{"compound": "Li5AgCl6", "space_group": "P-3m1", "method": "WC", "m_e* [mₑ]": 0.72}
{"compound": "MgZnO2", "space_group": "P3m1", "system": "+1.5% strain along [0001], no Poisson relaxation", "method": "PBE+D3", "m_e* [mₑ]": 0.27}
{"compound": "MgHg2PbS4", "space_group": "P3m1", "method": "GLLB-SC", "m_e* [mₑ]": 0.20}
{"compound": "Lu2CH2", "space_group": "I-4m2", "method": "DFT (PBEsol)", "m_e* [mₑ]": 1.62}
{"compound": "Ga2Al3Sb5", "space_group": "Cm", "system": "under biaxial strain of -4.5% in the (001) plane", "method": "PBEsol+D3", "m_e* [mₑ]": 0.14}
{"compound": "ZrTiPd2Sn2", "space_group": "P-4m2", "method": "PW91", "remark": "doubtful", "m_e* [mₑ]": 0.69}
{"compound": "AlZnInO4", "space_group": "R3m", "method": "DFT (r2SCAN)", "m_e* [mₑ]": 0.28}
{"compound": "rhombohedral BTO", "system": "under uniaxial strain of +1.5% in the [0001] direction", "observed": "BaTiO3 (P4mm): electron mass 6.5 m_e (n-type)", "method": "DFT (PBEsol)", "remark": "doubtful", "m_e* [mₑ]": 1.05}